According to AM05, a neutral P vacancy (site 3 of 7) in In4Ga2AlP7 in R3m (42-atom cell, from the pure elements) (remark: doubtful: it includes the strain energy of another functional's geometry) has a formation enthalpy of 2.25 eV.
At the PET-OMAD-S (machine-learned potential) level, In$_3$ZnAg$_3$ in P6$_3$/mmc (remark: doubtful: the cell is unstable against strain in DFT) shows a compression modulus of 69 GPa.
At the LDA level, a neutral Co-on-Si antisite in CaCo2SiP in I4mm (25-atom cell, from the pure elements) (remark: doubtful: it includes the strain energy of another functional's geometry) shows a formation enthalpy of 2.30 eV.
At the rVV10 level, ZrSn2SSe5 in Cm shows a near-Fermi-level density of states (DOS, window half-width ≈ 0.2 eV) of 0.156 states/eV per atom.
According to LDA, the $\mathrm{In_{Nb}}$ defect in MoNbTa$_2$Se$_8$ in P$\bar{6}$m2 (site fraction 1/4) (remark: doubtful: the cells may differ in a second way, such as a distortion that only some of them made, so their differences needn't come from the stated change) has a near-Fermi-level density of states (DOS, window half-width ≈ 0.4 eV) of 0.501 states/eV per atom.
At the r²SCAN level, a (100) slab of InAg$_2$ in Pnma (film thickness 11.9 Å) (remark: doubtful) shows a near-Fermi-level density of states (DOS, window half-width ≈ 0.2 eV) of 0.354 states/eV per atom.
According to HSEsol, a (11$\bar{2}$0) slab of InZnRhSr in R3m (film thickness 8.8 Å) has a calculated VBM–CBM gap of 0.00 eV.
According to optPBE-vdW, a neutral Cr-on-Li antisite in a sheet of LiCrBr4 (36-atom cell) has a net magnetic moment of the simulation cell (spin only) of 23 μB and a largest local spin magnetic moment μ$_{spin}$ of 3.584 μB.
According to PBEsol, a (110) slab of B$_2$CS in I$\bar{4}$2d (film thickness 5.8 Å) has a surface energy of 1.84 J/m².
At the PBEsol+SOC level, a (100) slab of MnCoCaGe$_2$ in I$\bar{4}$m2 (film thickness 3.9 Å) shows a calculated VBM–CBM gap of 0.00 eV.
According to HSE06, a (110) slab of Nb$_2$TiC$_2$ in C2/c (film thickness 17.8 Å) (remark: doubtful: it includes the strain energy of another functional's geometry) has a surface energy of 3.33 J/m².
According to optB88-vdW, a (11$\bar{2}$0) slab of AlWN$_2$ in P3m1 (film thickness 4.5 Å) (remark: doubtful: it includes the strain energy of another functional's geometry) has a surface energy of 2.01 J/m².